DFT results

interface of Al0.5Ga0.5As0.9375P0.0625 with GaAs grown on GaAs(001); HSE06 with spin–orbit coupling; electron barrier from the first layer into the second: -0.329 eV; hole barrier from the first layer into the second: -0.317 eV; calculated first layer's gap: 1.95 eV; calculated second layer's gap: 1.30 eV
InGaP2 (001) [zincblende (100)]/NiO (100) interface; r²SCAN+rVV10 with HSE06 band edges; valence offset (film less substrate): 1.31 eV; conduction offset (film less substrate): -1.53 eV
Bi2Ir2O7 (111) on top of Al (111); r²SCAN+rVV10; work of separation: 3.53 J/m²; shortest distance across: 1.81 Å; contact potential: 1.62 eV
CaSnF6 (01-12)/K3Bi (0001) interface; r²SCAN+rVV10 with HSE06 band edges; valence offset (film less substrate): -7.62 eV; conduction offset (film less substrate): 0.176 eV
HoAs (100)/Y2SiO5 (10-1) interface; r²SCAN+rVV10 with HSE06 band edges (remark: this method failed a lab check: a barrier's change between two metals on one substrate; 4f levels left out); electron barrier: 2.29 eV; hole barrier: 4.27 eV
bilayer MoTe2 in the 1T′ phase; r²SCAN+rVV10 (remark: this method failed a lab check: work of separation); work of separation: 0.330 J/m²
tetragonal BaTiO3 (110)/cubic ZrO2 (110) interface; r²SCAN+rVV10 with HSE06 band edges; valence offset (film less substrate): -0.179 eV; conduction offset (film less substrate): -1.89 eV
Al (111) on top of RuGa2 (010); r²SCAN+rVV10 (remark: this method failed a lab check: work of separation); work of separation: 2.67 J/m²